DFT results

| formula | symmetry | case | theory | remark | result |
|---|---|---|---|---|---|
| amorphous SiO2 with 4.1 OH per nm² | - | etch step (*O)2SiF2 + CF2(g) → (*O)SiF2-CF2-*O (CF2 inserting into the Si-O back bond; once the site has reacted with 1 HF), at a site with one Si that starts bonded to F at 1.57, F at 1.58, O at 1.59 and O at 1.61 Å, whose 1.61 Å bond breaks, 1.45 nm² cell | r2SCAN+rVV10 | one patch of a glass that a learned potential made; one site of one small amorphous model; the surface is metastable, as it has a lower form | HOMO level of the slab before the etch step (E_vac = 0) -8.03 eV; slab LUMO energy vs. vacuum before the reaction step -1.70 eV; shift in the cell's outward dipole moment in the adsorbed-product state, referenced to the surface before the step -0.06 e Å |
| monoclinic HfO2 | #14 | substitutional F impurity at the O site neighboring a substitutional F impurity at the O site, in its lowest form at each charge | DD-r2SCAN | the pair may not be bound; not checked against measurements | lowest principal value of the elastic dipole tensor for q = +2, EF = E_VBM (positive = expansive) -4.5 eV; middle eigenvalue of the elastic dipole tensor, charge state +2, EF at the valence band maximum (positive for lattice expansion) 3.1 eV; largest principal value of the elastic dipole tensor in charge state +2 with the Fermi level at the VBM (positive for lattice expansion) 4.8 eV |
| amorphous InGaZnO4 | - | O atom (bonded to 1 In and 2 Ga at 1.81 to 2.09 Å), defect-free, quenched sample 5 | HSE06 on r2SCAN geometries | such values missed their lab check; a learned potential made the glass | ¹⁷O quadrupolar coupling constant C_Q 5.63 MHz |
| clean ruthenium (10-10) surface | - | butanethiol adsorbed, 0.92 nm² cell, gas at 10 Pa | transition-state theory on optB88-vdW//r2SCAN+rVV10 | not checked against measurements; its electronic state is in doubt; r2SCAN+rVV10's magnetism here may be an artefact | log10 of the equilibrium fractional coverage of the molecular (non-dissociated) precursor state at 250 °C, ignoring its reactions 0.0 |